formula, system, functional, remark, result
amorphous SiN:H network in which H makes up 20% of the atoms (Si44N62H26 cell), "one CH4 molecule, bottleneck of the migration path in one cell (ring of 9 Si, 9 N), centred 1.23 Å from the nearest unperturbed host atom, with a shortest contact of 1.59 Å between H and H", r2SCAN on r2SCAN+rVV10 geometries, not checked against measurements; the glass is a bond-switching model, "gas permeation barrier, taken as the maximum insertion energy along the easiest path through the glass with respect to the free gas 3.58 eV; diffusion barrier (highest point on the lowest-barrier path through the glass, relative to the lowest-energy site) 2.96 eV"
reaction cyclo[C(CH(CH3)2)CH(O)CHC(CH3)CHCH]* → cymene* + O* on Ru(0001), cymene: p-cymene, r2SCAN+rVV10//rev-vdW-DF2, the same calculation in rev-vdW-DF2 missed its lab check, "forward barrier Ea,fwd, referenced to the adsorbed reactant 0.64 eV"